Computed values

At the SevenNet-l3i5 (machine-learned potential) level, a neutral zinc vacancy (site 6 of 7) in rhombohedral Zn7S6Te (space group R3m) (42-atom cell, from the pure elements) shows a defect formation energy of 1.97 eV.

According to r²SCAN+D3(BJ), a neutral tellurium vacancy (site 2 of 4) in triclinic InSbSTe2 (space group P1) (30-atom cell, from the pure elements) has a defect formation energy of 1.21 eV.

According to HSE, a neutral barium interstitial in trigonal BaFeO6I (space group P312) (27-atom cell, from the pure elements) (remark: not the ground state; doubtful: it includes the strain energy of another functional's geometry) has a defect formation energy of -1.73 eV.

At the r²SCAN level, a neutral ruthenium vacancy (site 2 of 2) in rhombohedral BiRu2AlO6 (space group R3) (40-atom cell, from the pure elements) shows a defect formation energy of -1.71 eV.

At the r²SCAN level, a neutral zinc vacancy (next to 1 Ag, 1 Hf and 12 Zn) in orthorhombic HfAgZn14 (space group Amm2) (32-atom cell, from the pure elements) shows a defect formation energy of 0.69 eV.

At the BLYP level, neutral antisite lithium on the uranium sublattice in trigonal Li2UN2 (space group P-3m1) (30-atom cell, from the pure elements) (remark: doubtful: it includes the strain energy of another functional's geometry) shows a defect formation energy of -0.56 eV.

According to GGA-PBEsol, a neutral aluminum vacancy in tetragonal Cu2ZnAlTe4 (space group I-42m) (32-atom cell, from the pure elements) has a defect formation energy of 2.52 eV.

At the DFT-LDA level, a neutral O vacancy (next to 1 Mn, 3 Na and 2 Sn) in Na2MnSnO4 (space group P2/m) (32-atom cell, from the pure elements) (remark: doubtful: it includes the strain energy of another functional's geometry) shows a defect formation energy of 4.26 eV.

At the MACE-MPA-0 (machine-learned potential) level, a neutral oxygen interstitial in monoclinic Zr8NO3 (space group C2/m) (36-atom cell, from the pure elements) shows a defect formation energy of -4.84 eV.

According to SevenNet-l3i5 (machine-learned potential), neutral antisite copper on the uranium sublattice in orthorhombic CsUCuSe3 (space group Cmcm) (36-atom cell, from the pure elements) has a defect formation energy of 3.22 eV.

According to GGA-PBEsol, a neutral barium vacancy (next to 2 Cu, 2 Ge and 8 Si) in orthorhombic Ba2CuGeSi2 (space group Fmmm) (24-atom cell, from the pure elements) has a defect formation energy of 3.43 eV.

At the r²SCAN level, a neutral carbon interstitial in monoclinic Ni3Fe (space group Cm) (32-atom cell, Ni-rich) shows a defect formation energy of 1.24 eV.

According to GGA-PBEsol, a neutral oxygen vacancy (next to 1 Fe and 1 Ta) in orthorhombic Pb2FeTaO6 (space group Amm2) (30-atom cell, from the pure elements) (remark: not the ground state) has a defect formation energy of 3.36 eV.

According to TM, a neutral La vacancy in Mg5LaAg4 (space group P4/mmm) (40-atom cell, from the pure elements) (remark: doubtful: it includes the strain energy of another functional's geometry) has a defect formation energy of 1.43 eV.

At the HSE level, a neutral oxygen interstitial in monoclinic Hf8C4N3 (space group C2/m) (30-atom cell, from the pure elements) (remark: doubtful: it includes the strain energy of another functional's geometry) shows a defect formation energy of -4.76 eV.

According to PET-MAD-S 1.6 (machine-learned potential), a neutral titanium vacancy in cubic Ti4PdS8 (space group F-43m) (52-atom cell, from the pure elements) has a defect formation energy of 5.40 eV.

According to SevenNet-l3i5 (machine-learned potential), neutral antisite platinum on the nickel sublattice (site 1 of 4) in orthorhombic MnFePt2Ni4 (space group Pmm2) (32-atom cell, from the pure elements) has a defect formation energy of 0.55 eV.

According to r²SCAN, neutral antisite copper on the zinc sublattice (site 3 of 3) in tetragonal MgLa2Cu3Zn4 (space group P-4m2) (30-atom cell, from the pure elements) has a defect formation energy of 0.27 eV.

According to rev-vdW-DF2, neutral antisite bismuth on the tin sublattice in hexagonal Hf4SnC2Bi (space group P-6m2) (32-atom cell, from the pure elements) (remark: doubtful: it includes the strain energy of another functional's geometry) has a defect formation energy of 0.68 eV.

At the PET-OMat-S (machine-learned potential) level, a neutral Al vacancy (4-fold site) in ScNi2Al3 (space group P63/mmc) (48-atom cell, from the pure elements) shows a defect formation energy of 1.57 eV.

At the GGA-PBEsol level, a neutral nitrogen vacancy (site 2 of 4) in rhombohedral Y2Sc4AlN7 (space group R-3m) (42-atom cell, from the pure elements) shows a defect formation energy of 3.27 eV.

According to optB88-vdW, a neutral rhodium vacancy (11-fold site) in hexagonal CaRh6Ge3Sb (space group P-6m2) (33-atom cell, from the pure elements) (remark: doubtful: it includes the strain energy of another functional's geometry) has a defect formation energy of 0.94 eV.

At the SOGGA11 level, a neutral Mo vacancy (site 3 of 4) in Mo4S7Te (space group P3m1) (36-atom cell, from the pure elements) (remark: doubtful: it includes the strain energy of another functional's geometry) shows a defect formation energy of 6.75 eV.

At the GGA-PBEsol level, neutral antisite lead on the tin sublattice (next to 6 Se) in monoclinic Pb3Sn2Se4Te (space group Cm) (30-atom cell, from the pure elements) shows a defect formation energy of -0.18 eV.

At the r²SCAN+SOC level, neutral antisite magnesium on the tin sublattice in tetragonal MgPt6Sn (space group P4/mmm) (32-atom cell, from the pure elements) shows a defect formation energy of -0.88 eV.

According to r²SCAN+rVV10, a neutral lithium vacancy (site 2 of 2) in triclinic LiFeO3 (space group P1) (30-atom cell, from the pure elements) (remark: not the ground state; doubtful: it includes the strain energy of another functional's geometry) has a defect formation energy of 4.91 eV.

At the SevenNet-l3i5 (machine-learned potential) level, a neutral cadmium vacancy (site 4 of 5) in trigonal Cd5ZnS4Te2 (space group P3m1) (36-atom cell, from the pure elements) shows a defect formation energy of 0.96 eV.

According to PET-OMAD-S (machine-learned potential), a neutral nitrogen vacancy (site 5 of 5) in orthorhombic Hf3Zr3CN5 (space group Pmm2) (24-atom cell, from the pure elements) has a defect formation energy of 3.45 eV.

According to r²SCAN, a neutral Nb vacancy in TiNbC (space group R-3m) (24-atom cell, from the pure elements) has a defect formation energy of 4.21 eV.

According to HSE06+D3(BJ), a neutral selenium interstitial in trigonal ZrTi4Se10 (space group P-3m1) (45-atom cell, from the pure elements) (remark: doubtful: it includes the strain energy of another functional's geometry) has a defect formation energy of 1.24 eV.

According to rev-vdW-DF2, a neutral antimony vacancy (site 3 of 5) in trigonal BiSb5Te9 (space group P3m1) (45-atom cell, from the pure elements) (remark: doubtful) has a defect formation energy of 1.76 eV.

According to GGA-PBEsol, a neutral Pd vacancy in Ba2PdSe (space group R-3m) (28-atom cell, from the pure elements) has a defect formation energy of 0.20 eV.